First-principles data

PbLaAuSeTe2 (space group Cmcm, #63) by PBEsol => electron effective mass 0.19 m_e
Lu2PdAg (space group P4/mmm, #123) by PBEsol => lattice constant a 3.435 Å, lattice constant c 6.949 Å, density 11.43 g/cm³, mean distance to the nearest neighbour 2.966 Å
NbNi4Ga (space group C2/m, #12), (010) biaxial strain, ε = +2% by PBEsol => density of states within about 0.2 eV of the Fermi level 0.745 states/eV per atom, energy relative to the unstrained cell 4.736 meV/atom, mean in-plane stress, positive in tension 2.738 GPa
Fe3GaN (space group Pm-3m, #221) by HSE06 (remark: doubtful) => computed smallest direct gap 0.781 eV